1. Co2SrP2(101) slab in I4/mmm, No. 139, 7.1 Å film: PBEsol surface energy 1.3 J/m²
2. LuLaF6 in P2/m, No. 10, Hf(La) defect, 1 in 4: r2SCAN net spin moment of the cell 1 μB
3. Ru2NiCu in R-3m: PBEsol formation energy 0.2 eV per atom
4. NiSi, (001)-oriented slab, about 9 Å thick: optB88-vdW density of states within about 0.2 eV of the Fermi level 0.316 states/eV per atom
5. Mg2CaS3O12 in P6_3/m, No. 176: LDA electron effective mass 0.72 electron masses
6. PtNi4 in C2/m: MACE-MPA-0 (machine-learned potential) (remark: without LO-TO splitting) highest zone-center phonon 241 cm⁻¹
7. TiSnBa2O6 in Amm2, No. 38: PBE0 theoretical widest gap near the Fermi level 4.654 eV, theoretical gap between filled and empty levels 4.654 eV
8. orthorhombic Ca2Si in Pnma, No. 62: PBE theoretical widest gap near the Fermi level 0.299 eV, theoretical gap between filled and empty levels 0.299 eV; vs experiment: band gap = 0.9 eV (298 K)
9. Cd2TeSe in P-4m2, No. 115: PBEsol volume 31 Å³ per atom
10. Ba4Ge2Se4Te3S in Pm: MACE-MPA-0 (machine-learned potential) volume 34 Å³ per atom
11. InAg, (100)-oriented slab, about 12 Å thick ({101} on the underlying tetragonal axes), with Sn for the outermost In: PBE (remark: doubtful) density of states within about 0.2 eV of the Fermi level 0.414 states/eV per atom
12. AlAg(11-20) slab in R-3m, No. 166, 10.2 Å film: PBE+D3(BJ) work function 4.3 eV
13. Tl3AsS3 in R3m, No. 160, Te(As) defect, 1 in 4: optB86b-vdW (remark: doubtful: it includes the strain energy of another functional's geometry) substitution energy 1.2 eV
14. CdHg(11-20) slab in R-3m, No. 166, 14.2 Å film: PBEsol work function 4.1 eV
15. W3TaSi8(010) slab in Cmmm, No. 65, 7.9 Å film: PBE work function 4.4 eV
16. vacancy-ordered double perovskite ZrCs2I6, Ba(Cs) defect, 12.5% Ba: PBEsol (remark: doubtful: the result may have an error that comes from the set-up or the analysis) mean distance from the doped site to its 12 nearest neighbours 3.972 Å
17. alpha-SnSe in Pnma, No. 62, two-dimensional crystal, 1 layer: optB86b-vdW cleavage energy 0.6 J/m²
18. SnGeO4 in I41/a, (001) surface, 10.9 Å film: PBEsol+D3 ionization energy 7.7 eV
19. MoWSe4 in C2/m, No. 12, two-dimensional crystal, 2 layers: r2SCAN+rVV10 electron affinity 3.9 eV
20. GeSi5N8 in R-3m, No. 166, Vac(N)^0 defect (next to 4 Si), 28-atom cell, from the pure elements: PBEsol (remark: doubtful: it includes the strain energy of another functional's geometry) formation energy 5.2 eV
21. Sn3S2Se4 in R3, sheet, 1 layer: r2SCAN (remark: doubtful: it includes the strain energy of another functional's geometry) formation energy -0.4 eV per atom
22. NiPtGeSi in Pmn2_1, No. 31: MACE-MPA-0 (machine-learned potential) bulk modulus 150 GPa
23. LaPtGe in I41md, (110) surface, 7.6 Å film: PBE density of states within about 0.2 eV of the Fermi level 0.736 states/eV per atom
24. hexagonal Y2O3(0001) slab in P-3m1, No. 164, 5.8 Å film: LDA (VWN) (remark: doubtful: it includes the strain energy of another functional's geometry) surface energy 1.1 J/m²; vs experiment: Y2O3 (cubic, Ia-3): mean surface energy = 1.66 J/m² (surface enthalpy)